In₅NP₄ (Cm), neutral In vacancy defect (site 2 of 5), supercell size: 30 atoms, reference: pure elements; r²SCAN; formation energy E_f 4.49 eV
Ta₂PtS₂Se₄ (C2/m); rev-vdW-DF2; formation energy from the elements -0.79 eV per atom